Q: What does r²SCAN ΔSCF on r²SCAN+rVV10 geometries give for a surface Hf atom (bonded to 6 O, and to N of the adsorbate; 1.8 Å below the adsorbate-free surface's top heavy atom; one of 2 alike) beside the adsorbed product of the step O-H* + Sn(NMe2)4 → O-Sn(NMe2)3* + HNMe2 on hydroxylated (-111) surface of monoclinic HfO2 with 2.3 terminal and 2.3 bridging OH groups per nm² (adsorbed at a surface density of 0.76 × 10¹⁴ per cm²) (remark: its lab check passed, but had no case like this; its calibration, in a metal, may not carry over; the product may have lower forms; less sure, as electrons probably drifted into a level that the hole pulls down; less sure for a transition metal in a compound)?
A: The core-level Hf 4f7/2 binding energy (from the vacuum level of the adsorbate-free surface, calibrated to one measured line) is 21.39 eV.